Calculated properties

AlN (aluminum nitride), Zr_{Al}, Δμi = 0 for all elements, relative to the elemental phases by rev-vdW-DF2 with HSE06 band edges (remark: not checked against measurements) → formation energy with the Fermi level at midgap 1.11 eV, equilibrium charge state for a mid-gap Fermi level 1 e
elementary step Mo(C2H5)Cl4* + * → MoCl4* + C2H5* on Mo(110) by harmonic transition-state theory on r²SCAN+rVV10//rev-vdW-DF2 (remark: the same calculation in rev-vdW-DF2 missed its lab check on barriers; only an estimate, as no saddle converged; a reactant or product has no intact minimum) → log₁₀(k_−1/s⁻¹), reverse step, per site with θ = 1 for each reacting adsorbate, T = 300 °C -5.7
monoclinic HfO2 (space group P21/c), In on Hf's site next to N on O's site, charge +1, at a 3-fold site of O, C1 symmetry, local vibrational mode: the only one, mainly a stretch of O-N by RPBE at r²SCAN's lattice (remark: its lab check passed, but had no case like this) → harmonic wavenumber 946 cm⁻¹
polar orthorhombic (Pca21) HfO2 with N on 1.56% of the anion sites and F on 1.56% of the anion sites, relaxed lattice, Hf32O62NF simulation cell by DFT (PBEsol) → εr^S (static, mean) 22.1, εaa(0) at fixed strain, a being the long axis 19.9, static dielectric constant along b at fixed strain 24.1, static dielectric constant parallel to the polarization axis c at constant strain 22.4